Computed values

r²SCAN predicts that SrVHTeO6 (P2_1/c) has a K/μ of 1.86, a longitudinal wave velocity of 4.40 km/s, a transverse sound velocity of 2.46 km/s, a mean acoustic wave velocity of 2.74 km/s, a Debye temp. of 337 K and a lower limit of lattice thermal conductivity of 0.88 W m⁻¹ K⁻¹. r²SCAN+rVV10 gives Eu2SiTe2S2 (P2_1/m) an E_f of -1.49 eV atom⁻¹. r²SCAN gives BaPt3P3 (Pm-3n) an absorption cross section per unit volume of a small sphere in water from 400 to 700 nm of 29 μm²/μm³ and an absorption cross section per unit volume of a small sphere in water from 700 to 1350 nm of 6.7 μm²/μm³. r²SCAN predicts that Mg3FePt12 (P4/mmm) has a magnetic moment per atom of 0.00 μ_B/atom.